First-principles data

## the gas-phase reaction Si(CH3)3(OCH3) + Si(CH3)(OSiH3)3 → Si(CH3)4 + Si(OCH3)(OSiH3)3, second reactant: a molecular model of a methyl; surface modeled: a low-k organosilicate
ωB97X-D3(BJ) results
Si-O distance (reacting bond in the first reactant): 1.66 Å
Si-O Mayer bond order (reacting bond in the first reactant): 1.12
Hirshfeld charge on the Si in the first reactant: 0.43 e
Si-C distance (reacting bond in the second reactant): 1.84 Å
Si-C Mayer bond order (reacting bond in the second reactant): 1.22
Hirshfeld charge on the Si at the reaction site in the second reactant: 0.57 e

## second transition state in the aqueous cleavage of the Si-O bond of Si(OH)3-OGa(OH)2(H2O) (a cluster model of a silicate of Ga) by H3PO4, 3 further explicit waters, etchant at 1 mol/L, associative path; at this point: Si-O breaks
B3LYP-D4/C-PCM results
Si-O distance (bond to the leaving group): 2.317 Å
magnitude of the imaginary frequency: 138 cm-1

## the second transition state in the aqueous cleavage of the Si-O bond of Si(CH2Cl)(OH)2-OSiH3 (a cluster model of a low-k film or a silane's monolayer) by acid hydrolysis with H3O⁺, 3 further explicit waters, etchant at 1 mol/L, associative path; at this point: Si-O breaks and H transfer
B3LYP-D4/C-PCM results
Si-O distance (bond to the leaving group): 2.003 Å
magnitude of the imaginary frequency: 509 cm-1

## first intermediate in the cleavage of the Si–O bond of the SiO2 cluster model Si(OSiH3)2(OH)-OH by HF in aqueous solution, 3 further explicit waters, etchant at 1 mol/L, associative path; at this point: adduct
B3LYP-D4/C-PCM results
Si-O distance (bond to the leaving group): 1.686 Å
Si-F distance (new bond): 1.746 Å
angle between the new bond and the bond to the leaving group: 90 degrees

## third transition state in the aqueous cleavage of the Si-O bond of Si(CH3)(OH)2-OSiH3 (a cluster model of a low-k organosilicate) by H2F3⁻, 3 further explicit waters, etchant at 1 mol/L, associative path; at this point: Si-O breaks and 2 H transfers
B3LYP-D4/C-PCM results
Si-O distance (bond to the leaving group): 1.994 Å
magnitude of the imaginary frequency: 120 cm-1

## second intermediate of Si-O bond breaking in the aqueous etching of SiO2 by HF (modeled with the Si(OSiH3)F2-OSiH3 cluster), 6 further explicit waters, etchant at 1 mol/L, associative path; at this point: adduct
B3LYP-D4/C-PCM results
Si-O distance (bond to the leaving group): 1.771 Å

## gas-phase reaction Si(CH3)3(OCH3) + cyclo[OSiH2OSiH2OSiH2OSiH2] → Si(CH3)3(OSiH2OSiH2OSiH2OSiH2OCH3), second reactant: a molecular model of a siloxane ring of four Si; surface modeled: silica
ωB97X-D3(BJ) results
Si-O distance (broken bond, in the product): 4.52 Å
Si-O Mayer bond order (broken bond, in the product): 0.00
Si-O distance (shorter new bond in the product): 1.65 Å
Si-O Mayer bond order (shorter new bond in the product): 1.07
Si-O distance (longer new bond in the product): 1.66 Å
Si-O Mayer bond order (longer new bond in the product): 1.01

## first transition state in the aqueous cleavage of the Si-O bond of Si(OH)3-OSiH3 (a cluster model of SiO2) by HF with HCl, 3 further explicit waters, etchant at 1 mol/L, its parts already together, associative path; at this point: Si-F forms and H transfer
B3LYP-D4/C-PCM results
Si-O distance (bond to the leaving group): 1.665 Å
magnitude of the imaginary frequency: 155 cm-1
Si-F distance (forming bond): 2.082 Å
angle between the forming bond and the bond to the leaving group: 179 degrees